Calculated properties

tetragonal ZrO2 (100) on Cu2SiS3 (010)
functional: r2SCAN+rVV10 with HSE06 band edges
valence offset (film less substrate): -3.48 eV
conduction offset (film less substrate): -0.296 eV

perovskite CaSnO3 (100)/LaRhO3 (100) stack
functional: r2SCAN+rVV10
work of separation: 3.47 J/m²
shortest distance across: 2.06 Å
interface dipole: 0.0307 eV

Tl2ZnSnO6 (Pna21), no spin
functional: r²SCAN
volume: 13.3 Å³ per atom

NaCdZnAlS4 (I-4)
functional: r²SCAN
formation energy: -1.13 eV per atom